DFT results

## YHfB4 (#71)
HSE results
theoretical Eg: 0.00 eV

## NbRuAs (#216), lattice fixed to that of NbRuSb
r2SCANh results
theoretical Eg: 1.20 eV

## NbPt2 (#139)
HSE results
theoretical Eg: 0.00 eV

## Zr2TaSi2 (#127)
r2SCAN+SOC results
theoretical Eg: 0.00 eV

## Au3AsTe4 (#121), (001)-plane biaxial strain: +1.5%
r2SCAN+D4 results
theoretical Eg: 0.00 eV

## Cs2PdF6 (#225)
AM05 results
theoretical Eg: 2.22 eV

## Hf2TiN2 (R-3m), +3.38% shear strain between [0001] and [1-100]
HSE03+SOC results
theoretical Eg: 0.00 eV

## W2AlGaS8 (#8), shear strain of +2.25% between the [010] and [100] directions
GGA-PBEsol results
theoretical Eg: 0.00 eV

## AuCu4In3 (#25)
MS-B86bl results
theoretical Eg: 0.00 eV

## TiGeO4 (#119), lattice fixed to that of TiSnO4
r2SCANh+SOC results
theoretical Eg: 3.50 eV

## Ag2ZnGa (#69)
rev-vdW-DF2 results
theoretical Eg: 0.00 eV

## GeSiN2O (#8)
HSE results
theoretical Eg: 5.43 eV

## HfPt3S8 (#164), (0001)-plane biaxial strain: +3%
HISS+SOC results
theoretical Eg: 1.23 eV

## PdTl2Cl6 (Fm-3m)
PBEsol+DMFT results
theoretical Eg: 1.14 eV

## TaSnSSe3 (#156), shear strain of +3% between the [11-20] and [1-100] directions
rev-vdW-DF2 results
theoretical Eg: 0.00 eV

## Zr3NiN (#63)
GGA-PBEsol results
theoretical Eg: 0.00 eV

## BeSnPAs (#24)
SCAN results
theoretical Eg: 0.98 eV

## KTlGeCl6 (#216)
HSE results
theoretical Eg: 3.47 eV

## Co2AlSi2 (#164), (0001)-plane biaxial strain: +1%
HSE results
theoretical Eg: 0.00 eV

## LaInOTe2 (#39)
HSE results
theoretical Eg: 1.11 eV

## TiNiGe (#189)
r²SCAN results
theoretical Eg: 0.00 eV

## InGa4PAs4 (#160), (0001)-plane biaxial strain: -0.75%
r²SCAN results
theoretical Eg: 0.57 eV

## Ta3NbW2Ag2 (Pmm2), on the lattice of Ta3NbW2Ru2
HSE results
theoretical Eg: 0.00 eV

## MgRuGa (Pmmm), +2.4% biaxial strain in the (100) plane, other dimensions held
r²SCAN results
theoretical Eg: 0.00 eV